r2SCAN+rVV10 gives AcP2 in Cc a NN P–P separation of 2.19 angstrom and a minimum actinium–phosphorus bond distance d_min of 3.04 angstrom.

r2SCAN+rVV10 gives LiSO3F in C2/m a minimum sulfur–oxygen bond distance d_min of 1.44 angstrom, a minimum sulfur–fluorine bond distance d_min of 1.57 angstrom and a minimum lithium–oxygen bond distance d_min of 1.89 angstrom.

r2SCAN+U predicts that NaNiPdO4 (sodium nickel palladium oxide) in No. 74 has a minimum nickel–oxygen bond distance d_min of 1.92 angstrom, a minimum palladium–oxygen bond distance d_min of 2.01 angstrom and a minimum sodium–oxygen bond distance d_min of 2.15 angstrom.

DFT (r2SCAN) gives Sr5Pd2Ge (strontium palladium germanide) in No. 140 a NN Pd–Pd separation of 2.74 angstrom, a minimum strontium–palladium bond distance d_min of 3.23 angstrom and a minimum strontium–germanium bond distance d_min of 3.45 angstrom.